Computed values

[WC] Cd2Br3Cl3 (space group C2): reciprocal of the direction-averaged inverse hole effective mass = 2.282 m_e
[GFN1-xTB (tight binding)] BeAg2I3Br (space group Cm): reciprocal of the direction-averaged inverse hole effective mass = 0.944 m_e, G_H = 6.54 GPa, modulus of elasticity (Hill average) = 17.58 GPa, highest phonon frequency at q = 0 for the cell used in the calculation = 530.9 cm-1, enthalpy of mixing ΔH_mix from the I-42m end members BeAg2I4 and BeAg2Br4 = -4.363 meV/atom, ν_VRH = 0.344
[r2SCAN] tetragonal TaAsO5 (space group P4/nmm) (remark: doubtful): reciprocal of the direction-averaged inverse hole effective mass = 2.545 m_e
[r2SCAN+D3(BJ)] monoclinic Ca4H6BrCl (space group C2/m): reciprocal of the direction-averaged inverse hole effective mass = 0.262 m_e, highest phonon frequency at q = 0 for the cell used in the calculation = 1179 cm-1, enthalpy of mixing ΔH_mix from the P-3m1 end members Ca2H3Br and Ca2H3Cl = 2.900 meV/atom
[rVV10] triclinic AsCl2Br (space group P1) (remark: doubtful: it relaxed to a cell whose proportions differ from the given one's by over 8%): reciprocal of the direction-averaged inverse hole effective mass = 0.693 m_e, G_H = 3.74 GPa, modulus of elasticity (Hill average) = 9.99 GPa, ν_VRH = 0.336
[PBEsol] cubic GaNbF6 (gallium niobium fluoride) (space group Fm-3m): reciprocal of the direction-averaged inverse hole effective mass = 0.901 m_e, G_H = 3.73 GPa, modulus of elasticity (Hill average) = 10.50 GPa, c11 = 38.12 GPa, c12 = 8.92 GPa
[PBEsol] CsGeH3 (space group R3m): reciprocal of the direction-averaged inverse hole effective mass = 0.379 m_e, G_H = 6.66 GPa, modulus of elasticity (Hill average) = 16.90 GPa, c11 = 20.19 GPa, c12 = 7.96 GPa
[vdW-DF] MgAgAlTe3 (space group Cm): reciprocal of the direction-averaged inverse hole effective mass = 0.733 m_e
[r2SCAN] cubic Sc4NiPt3Sb4 (scandium nickel platinum antimonide) (space group P-43m): reciprocal of the direction-averaged inverse hole effective mass = 0.241 m_e, G_H = 62.82 GPa, modulus of elasticity (Hill average) = 160.5 GPa, highest phonon frequency at q = 0 for the cell used in the calculation = 266.5 cm-1, enthalpy of mixing ΔH_mix from the F-43m end members ScPtSb and ScNiSb = 9.856 meV/atom, ν_VRH = 0.278
[LDA] orthorhombic SrAgAsO4 (space group Cmcm): reciprocal of the direction-averaged inverse hole effective mass = 1.447 m_e
[rMGGAC] tetragonal Li2InBS4 (space group I-4) (remark: doubtful): reciprocal of the direction-averaged inverse hole effective mass = 1.140 m_e
[r2SCAN] rhombohedral MgAsO3 (space group R-3): reciprocal of the direction-averaged inverse hole effective mass = 2.081 m_e
[PBEsol+D3(BJ)] rhombohedral Cs3TlF4 (cesium thallium fluoride) (space group R3m): reciprocal of the direction-averaged inverse hole effective mass = 1.212 m_e
[PBEsol] rhombohedral Cd2Zn5Te7 (cadmium zinc telluride) (space group R3m): reciprocal of the direction-averaged inverse hole effective mass = 0.227 m_e, G_H = 20.00 GPa, modulus of elasticity (Hill average) = 52.50 GPa, c11 = 73.90 GPa, c12 = 34.55 GPa
[LDA] tetragonal MgGa2SnN4 (magnesium gallium tin nitride) (space group I-42m): reciprocal of the direction-averaged inverse hole effective mass = 0.369 m_e
[r2SCAN] NaAgLiRhH6 (space group F-43m): reciprocal of the direction-averaged inverse hole effective mass = 0.948 m_e, highest phonon frequency at q = 0 for the cell used in the calculation = 2058 cm-1
[r2SCAN] monoclinic Sr2Sn4TeS5 (space group C2): reciprocal of the direction-averaged inverse hole effective mass = 0.216 m_e, highest phonon frequency at q = 0 for the cell used in the calculation = 225.6 cm-1
[rVV10] trigonal SnZr3SSe7 (space group P3m1) (remark: doubtful: two programs disagree under rVV10): reciprocal of the direction-averaged inverse hole effective mass = 0.534 m_e
[MS2] cubic TaRuAs (tantalum ruthenium arsenide) (space group F-43m): reciprocal of the direction-averaged inverse hole effective mass = 0.632 m_e
[TASK] monoclinic Ca2ZrSnN4 (calcium zirconium tin nitride) (space group P2/m): reciprocal of the direction-averaged inverse hole effective mass = 0.470 m_e
[mBJ] GaAsO4 (space group I-4) (remark: doubtful): reciprocal of the direction-averaged inverse hole effective mass = 6.121 m_e
[PBEsol] monoclinic Rb2KTlCl4 (rubidium potassium thallium chloride) (space group P2/m) (remark: doubtful): reciprocal of the direction-averaged inverse hole effective mass = 1.728 m_e
[vdW-DF3-opt2] trigonal Ca2SCl2 (space group P-3m1): reciprocal of the direction-averaged inverse hole effective mass = 0.961 m_e
[PBEsol] AgBC4P4 (space group P-43m) (remark: doubtful): reciprocal of the direction-averaged inverse hole effective mass = 1.329 m_e
[LDA] MgThI2Br4 (space group C2/m): reciprocal of the direction-averaged inverse hole effective mass = 1.423 m_e, highest phonon frequency at q = 0 for the cell used in the calculation = 293.6 cm-1
[r2SCAN] monoclinic Al4GeO8 (space group C2/m): reciprocal of the direction-averaged inverse hole effective mass = 4.474 m_e, highest phonon frequency at q = 0 for the cell used in the calculation = 909.8 cm-1
[LDA] Cs2CaICl3 (space group Immm) (remark: doubtful): reciprocal of the direction-averaged inverse hole effective mass = 1.549 m_e
[PBEsol] MgY2GeO6 (space group R-3) (remark: doubtful): reciprocal of the direction-averaged inverse hole effective mass = 1.108 m_e
[r2SCAN+rVV10] trigonal BaTiTa2O8 (barium titanium tantalum oxide) (space group P-3m1): reciprocal of the direction-averaged inverse hole effective mass = 2.736 m_e
[LDA] orthorhombic B2NP (space group Pmn2_1): reciprocal of the direction-averaged inverse hole effective mass = 0.379 m_e
[PBEsol] CaAcGaO4 (space group I4mm) (remark: doubtful): reciprocal of the direction-averaged inverse hole effective mass = 1.143 m_e
[vdW-DF2] monoclinic H2Ba2SOI2 (space group Cm) (remark: doubtful): reciprocal of the direction-averaged inverse hole effective mass = 3.147 m_e